formula & symmetry & system & functional & remark & γ$_{surf}$ [J/m²] \\
\hline
(10-10) NbTiC$_2$ surface & R-3m & 3.6 Å film & LDA & doubtful: it includes the strain energy of another functional's geometry & 3.4 \\